Computed values

r²SCAN+U run on MnIr2O5 (C2/c) finished: mean atomic volume = 11.1 Å3/atom
r2SCAN meta-GGA run on FeInTeO6 (P-421m) finished: mean atomic volume = 11.6 Å3/atom
r2SCAN meta-GGA run on VCuSi₂ (I4/mmm) finished: mean atomic volume = 12.8 Å3/atom
r²SCAN+rVV10 run on Ni₂Sb₂Te₅ (P3m1) finished: net spin moment = 0.00 μ_B/atom
r²SCAN+DMFT at 600 K with a fixed double counting, paramagnetic run on LaCo₆Si₆ (C2/m), double counting: fixed, bands: r2scan, kelvin: 600 finished: DMFT gap in the paramagnetic phase = 0.0 eV, m*/m_DFT from DMFT = 1.30
r²SCAN+U+rVV10 run on SiO₂ (C2/m) finished: volumetric mass density = 2.42 g/cm3 [observed: SiO2 (hexagonal): density = 2650 kg/m³ (298 K)]
r2SCAN meta-GGA run on PdCrTe₂ (P3̄m1) finished: modulus of rigidity (G) = 20 GPa, Young modulus = 54 GPa
r2SCAN meta-GGA run on B20 NiSi (P2₁3), (201) surface plane, treated as non-magnetic finished: workfunction = 4.75 eV [observed: NiSi (Pnma): work function = 4.84 eV (approximate value)]